Computed values

* amorphous indium gallium zinc oxide with an atomic ratio of In:Ga:Zn = 1:1:4, O atom (bonded to 1 Ga and 3 Zn; 2.54 Å from the defect) at interstitial H (charge -1; as H on metal; nearest metals Zn at 1.6 Å, Zn at 1.8 Å, Zn at 2.7 Å, Zn at 3.0 Å and Ga at 3.1 Å): HSE06 on r²SCAN geometries (remark: such values missed their lab check; a learned potential made the glass; usually not the lowest form at this charge) NQCC C_Q for ¹⁷O -2.81 MHz
* an extra Ni atom in amorphous WO3, Fermi level at mid-gap: r²SCAN+rVV10 on r²SCAN geometries (remark: not checked against measurements; a learned potential made the glass) q of the most stable charge state 2 e
* amorphous InGaO_x (In/Ga = 1/5), O atom (bonded to 3 Ga; 3.03 Å from the defect) at an O vacancy (charge 0; the missing O was bonded to 1 In and 2 Ga; nearest metals Ga at 1.5 Å, Ga at 1.7 Å, In at 2.2 Å, Ga at 3.5 Å and Ga at 3.6 Å): HSE06 on r²SCAN geometries (remark: such values missed their lab check; a learned potential made the glass) NQCC C_Q for ¹⁷O 5.38 MHz
* amorphous In-Ga-Zn oxide (In:Ga:Zn = 1:2:1), O atom (bonded to 3 Ga; 2.51 Å from the defect) at an O vacancy with one H 3.3 Å away (charge -1; as H on metal; the missing O was bonded to 2 Ga and 1 Zn; the metals nearest to the vacant site are In at 1.5 Å, Ga at 1.8 Å, Zn at 2.1 Å, In at 3.2 Å and Ga at 3.3 Å): r²SCAN (remark: such values missed their lab check; a learned potential made the glass; metals trap two of the electrons, and in HSE06 such forms are almost never as stable as charge +1) NQCC C_Q for ¹⁷O 5.75 MHz, asymmetry parameter of the nuclear quadrupole interaction 0.15
* the reaction acac* + H2O2* → Hacac* + OOH* on Cu(111), Hacac: acetylacetone (enol), acac: acetylacetonate: harmonic transition-state theory on optB88-vdW//rev-vdW-DF2 (remark: the same calculation in rev-vdW-DF2 missed its lab check on barriers) 300 °C reverse rate constant per site at unit coverages, log10(k/s⁻¹) 11.9
* cubic boron nitride, substitutional silver on the boron site: r²SCAN with HSE06 band edges + a polaron self-interaction correction (remark: less sure for a partly filled d or f shell; the host's gap may be too narrow) (-1/-2) double acceptor level above the valence band 4.05 eV, (-1/-2) double acceptor level below the conduction band 1.74 eV
* aqueous conversion of [Co(C2H7NO)2(H2O)2]³⁺ (octahedral, singlet, ligand bound by 2 alcohol OH and 2 amine N, protonated at coordinated alcohol O ×2) to [Co(C2H7NO)2(H2O)4]³⁺ (octahedral, singlet, ligand bound by 2 amine N, protonated at alcohol O ×2), balanced by liquid water; ligand, in any protonation state: ethanolamine: r²SCAN-D4/SMD//B3LYP-D4 with no outer waters (remark: not checked against measurements) standard Gibbs energy change at 25 °C 31.4 kJ mol⁻¹
* an extra B atom in amorphous Ta50N32O18, relaxed from the largest voids, mean over sites: PBEsol on r²SCAN geometries (remark: not checked against measurements; a learned potential made the glass; the glass settled further at some sites) formation energy in the B-rich limit (bulk B reference) 0.09 eV
* amorphous GaZnO_x (Ga/Zn = 5/1), O atom (neighbours Ga at 1.86 Å (which has 5 O), Ga at 1.87 Å (3 O), Ga at 1.87 Å (4 O); 2.99 Å from the defect) at an O vacancy with one H 2.3 Å away (charge 0; as H on metal; the missing O was bonded to 3 Ga; the metals nearest to the vacant site are Ga at 1.8 Å, Ga at 2.0 Å, Ga at 2.2 Å, Ga at 3.1 Å and Zn at 3.4 Å): HSE06 on r²SCAN geometries (remark: not checked against measurements; a learned potential made the glass; this form is never the stable one in HSE06) oxygen-17 isotropic hyperfine coupling (HFC) -50.0 MHz, principal ¹⁷O hyperfine coupling constant of smallest magnitude -42.5 MHz, intermediate-magnitude ¹⁷O A-tensor principal component -43.0 MHz, largest-magnitude principal component of the oxygen-17 hyperfine interaction -64.4 MHz
* anosovite-type tantalum(V) nitride, interstitial platinum: HSE (remark: a lower state may be missing; spin-orbit coupling matters here, and is left out; less sure for a partly filled d or f shell; this method missed its lab check) (+2/0) transition level above the valence band 1.51 eV, (+2/0) transition level below the conduction band 0.76 eV
* Si(110):H (1 H per top Si), etch step (*Si)(*SiH)2Si(OCH3) + HCl(g) → (*Si)(*SiH)SiCl(OCH3) + *SiH2 (HCl breaking the Si-Si chain bond), supercell cross-section 1.25 nm²: r²SCAN+rVV10 (remark: its k-points omit Γ, so the gap may be too wide) energy of the highest occupied state of the initial slab, referenced to vacuum -5.06 eV, E_LUMO (slab, before reaction, vs. vacuum) -2.97 eV
* luzonite Ga3AlAs4 in P-43m, Cr on Al's site, an ordered alloy: DD-RSH-CAM (remark: less sure for a partly filled d or f shell; a charge may not be stable; this method missed its lab check) (+1/0) donor level above the valence band 0.04 eV, (+1/0) donor level below the conduction band 1.85 eV
* HfB2 in P6/mmm, AlB2-type structure, in shear on (0001) along [2-1-10], other stresses relaxed: r²SCAN min. Hf-B distance at max. stress (neighbors defined at zero strain) 2.37 angstrom, largest separation of initially neighbouring hafnium and boron atoms at the highest stress reached 2.94 angstrom, d_min(B–B) at peak stress (neighbor pairs of the unstrained lattice) 1.79 angstrom, longest B–B bond length at peak stress (bonds as defined in the unstrained crystal) 1.81 angstrom
* tetragonal germania, substitutional yttrium on the germanium site, spin magnetic moments of 1 and 0 μB in charge states 0 and -1, respectively: HSE (remark: from an extrapolated curve; such values missed their lab check) relaxation energy in charge state 0, from the equilibrium geometry of charge state -1 0.96 eV, Huang–Rhys factor in charge state 0, starting from the geometry of charge state -1 28
* isolated slab with 6 metal-atom layers built from bulk P21/c Hf0.5Zr0.5O2 in the (001) orientation, Hf and Zr in alternate planes, 2×1 cell, bare, doped with 1 Be for Hf and 1 O vacancy per 53 Å² cell, dopants in the middle layers: LDA on r²SCAN+rVV10 geometries (remark: not checked against measurements; its sign can depend on which middle layer the dopants took) dopant-induced change in the vacuum energy difference across the slab (surface with higher E_vac before doping minus the opposite surface) 0.29 eV
* vacancy on the Si site near the interface of SiO2 on the polar faces of 4H-polytype SiC, model 3, 0.6 Å into 4H-SiC from interface 1, the Si face (0001) against SiO2, site bonded to 3 C + 1 O: HSE (remark: one site in one model; the defect moves or rebonds away from this site; includes a wider rearrangement of the stack; this method missed its lab check) (0/-2) charge transition level above the VBM of 4H-SiC 2.27 eV, 0/-2 transition level below the CBM of 4H-SiC 0.86 eV, E(0/-2) − E_V, with E_V of amorphous SiO2 4.79 eV, separation between the amorphous SiO2 conduction-band edge and the 0/-2 trap level, E_C − E_t 2.68 eV